With HSE06 on r2SCAN geometries, we obtain for a Ga atom (bonded to 4 O; 3.99 Å from the defect) at an O vacancy (charge 0; the missing O was bonded to 2 Ga and 1 Zn; nearest metals Zn at 1.4 Å, Ga at 1.7 Å, Ga at 2.8 Å, Ga at 3.6 Å and In at 3.7 Å) in amorphous InGaZnO4 of low density (5.24 g/cm³) (remark: such values missed their lab check; a learned potential made the glass) a quadrupole coupling C_Q of ⁷¹Ga of -12.6 MHz.